First-principles data

r²SCAN gives Ga₂AlIn₃As₃Sb₃ (#157) a volume of 28.8 Å³ per atom.